| compound | space group | system | method | computed energy band gap [eV] |
|---|---|---|---|---|
| MoS3 | Imma | -1% biaxial strain in the (001) plane | r²SCAN | 0.0 |